{"formula": "aluminum arsenide", "case": "Si_{Al}-O_{As}, in its lowest form at each charge", "xc": "DFT-HSE06", "remark": "it may have changed its form; not checked against measurements", "(+1/0) transition level above the valence band maximum under -2% biaxial (001) in-plane strain, for the lowest-energy orientation [eV]": 0.436}